Calculated properties

| crystal | case | method | clamped-ion piezoelectric constant e33 [C/m²] | internal-relaxation part of the piezoelectric stress coefficient e33 [C/m²] | clamped-ion elastic modulus C33 [GPa] |
|---|---|---|---|---|---|
| wurtzite GaN with 50% Sc on the cation sublattice | (0001) growth plane, +3% biaxial strain, one quasi-random Ga₂₄Sc₂₄N₄₈ simulation cell, free of domain walls | r2SCAN+rVV10 | -0.49 | 4.75 | 301 |